Simulation summary

crystal & symmetry & functional & reflectance (589 nm) [%] & RI at 589 nm & extinction coefficient k at 589 nm & RI at 193 nm & extinction coefficient k at 193 nm \\
\hline
Mg4Pt2GaSn & P-6m2 & mBEEF & 51.05 & 3.003 & 2.918 & 1.283 & 1.783 \\